Simulation summary

According to r2SCAN meta-GGA, a neutral vacancy on the Cd sublattice in ZnCd2HgO4 (I-4, tetragonal) (at the Cd-rich extreme) has an energy of formation of 5.22 eV. At the r2SCAN+rVV10 level, InCsB2N2 (P-6m2, hexagonal) shows a Debye sound velocity of 1.00 km s⁻¹, a maximum speed of sound in any direction of 8.40 km s⁻¹, a slowest speed of sound in any crystal direction of 0.42 km s⁻¹, a characteristic acoustic impedance of the polycrystalline material of 17.4 MRayl and an amorphous limit of the lattice thermal conductivity at 300 K from the Cahill model of 0.66 W/m·K. At the HSE06 hybrid DFT level, CuMg30InV16O72 (P3) shows a computed band gap with SOC of 1.24 eV. At the r2SCAN+rVV10 level, Ba3Sc4O9 (R-3m) shows a ΔH_f of -3.59 eV per atom. At the r2SCAN meta-GGA level, the (112) surface of ZrPt12 (I4/mmm) (remark: perhaps lowered by a distortion) shows an E_surf of 1.18 J/m². At the HSE06 hybrid DFT level, Mg2Bi2Ca5TeI6 (P3m1, trigonal) shows a total magnetic moment per atom of 0.00 Bohr magnetons per atom. According to r2SCAN meta-GGA, MnKS2 (I-4m2, tetragonal) has a bulk modulus B_0 of 38 GPa. At the r2SCAN+rVV10 level, the (010) surface of LiVO2(OH)2 (C2/c) shows an E_surf of 0.57 J/m². At the HSE06, as a correction to r2SCAN+rVV10 level, the (001) surface of LiZn8InSe7S3 (P2/m) shows a HSE06 depth of the valence band maximum below the vacuum level of 6.89 eV and an electron affinity (EA) from the HSE06 hybrid functional of 4.47 eV. According to r2SCAN meta-GGA, Mg4CaSe5 (I4/m, tetragonal) has a ΔH_f of -1.61 eV per atom. According to r2SCAN meta-GGA, a neutral vacancy on the K sublattice in KCsSi2 (R3, rhombohedral) (at the K-rich extreme) has an energy of formation of 1.31 eV. At the r2SCAN meta-GGA level, Hf2SiN4 (Fd-3m, cubic) shows a D_calc of 9.08 g/cm^3, an energy relative to competing phases of 257 meV atom⁻¹, an atomisation energy per atom of 6.64 eV per atom and a DOS at E_F of 0.11 per eV per atom. At the the study of doping limits (r2SCAN, against HSE06's band edges) level, Al3Au2AgO6 (C2/m, monoclinic) shows a p-type doping limit above the VBM of -2.26 eV and an n-type Fermi-level limit below E_C of 1.06 eV. At the r2SCAN meta-GGA level, calcium hexaborate (P2_13, cubic) (remark: with most of the surface rearranged) shows an area fraction of the dominant facet family in the Wulff shape of 100 %, a Wulff shape flatness of 1, an elongation of the Wulff shape of 1 and a sphericity Ψ of the equilibrium particle shape of 0.91. At the r2SCAN meta-GGA level, Mo8Sc3N16 (P2/m, monoclinic) shows a bulk modulus B_0 of 258 GPa. According to r2SCAN meta-GGA, LaMoO4Cl (Pc) has a bulk modulus B_0 of 71 GPa. At the r2SCAN meta-GGA level, the (110) surface of Ba2PtO3 (Immm) (remark: may be polar) shows an E_surf of 0.74 J/m². According to the study of a defect (r2SCAN+rVV10, along one configuration coordinate), Ge on As's site in SbAs2I9 (P1) has a room-temperature linewidth of the acceptor emission band of 0.33 eV and a HR factor of the defect of 24.2. According to r2SCAN meta-GGA, Nb4C3 (Cmmm) has a bulk modulus B_0 of 259 GPa. At the HSE06 hybrid DFT level, β-tantalum oxide nitride shows a computed E_g of 3.15 eV. Experimentally, it has a band gap of 2.4 eV (powder, metal-loaded photocatalyst). At the r2SCAN meta-GGA level, MgZr4C2N3 (Immm) shows a V/N of 12.2 Å3/atom. According to r2SCAN meta-GGA, Zr3Ge2C2 (R-3m, rhombohedral) has a D_calc of 6.53 g/cm^3, an energy relative to competing phases of 163 meV atom⁻¹, an atomisation energy per atom of 6.40 eV per atom and a DOS at E_F of 0.29 per eV per atom. According to r2SCAN meta-GGA, Ti2TaAu2N2 (P63/mmc) has a site magnetic moment (max.) of 0.54 Bohr magnetons, a magnetization of 0.00 T, an abs((N_↑ − N_↓)/(N_↑ + N_↓)) at E_F of 0.00 % and a magnetic energy difference ΔE = E_other − E_FM (lowest-energy other order) of -28 meV per magnetic atom. At the r2SCAN meta-GGA level, Ba2AlTaO6 (Fm-3m) shows a self-trapped hole (STH) binding energy of 0.31 eV and a STH level depth of 1.25 eV.